DFT results

* rhodium diphosphide (RhP₂) [Pnnm]: DFT-r2SCAN P–P nearest-neighbor distance 2.21 Å, nearest-neighbour Rh–P distance 2.35 Å
* μ-Nb₆Co₇ [R-3m]: DFT-r2SCAN avg. Bader charge (Nb) 0.67 e, avg. Bader charge (Co) -0.57 e
* Ca₃Ag₂Al₄ [C2/m]: DFT-r2SCAN absorption cross section per unit volume of a small sphere in water from 400 to 700 nm 23 μm²/μm³, absorption cross section per unit volume of a small sphere in water from 700 to 1350 nm 4.2 μm²/μm³
* tetraphosphorus nonaoxide (P₄O₉) [R-3c]: r²SCAN+rVV10 average QTAIM atomic volume of P 5.3 Å3, average QTAIM atomic volume of O 15.4 Å3
* CuCdCr₄Se₈ [F-43m]: DFT-r2SCAN volume 21.3 Å3/atom
* ordered Rb₀.₅K₀.₅FeS₂ [C2]: r²SCAN+rVV10 ΔH_f -1.04 eV/atom
* ordered Ba₀.₅Sr₀.₅La₂O₄ [Pmc2₁]: DFT-r2SCAN 44 component of the elastic stiffness tensor in Voigt notation 41.3 GPa, 55 component of the elastic stiffness tensor in Voigt notation 39.4 GPa, 66 component of the elastic stiffness tensor in Voigt notation 47.4 GPa
* C8H7CoNO5 [P-1]: r²SCAN+rVV10 11 component of the elastic stiffness tensor in Voigt notation 57.8 GPa, 12 component of the elastic stiffness tensor in Voigt notation 30.2 GPa, 13 component of the elastic stiffness tensor in Voigt notation 26.6 GPa, 22 component of the elastic stiffness tensor in Voigt notation 30.5 GPa, 23 component of the elastic stiffness tensor in Voigt notation 25.5 GPa, 33 component of the elastic stiffness tensor in Voigt notation 117 GPa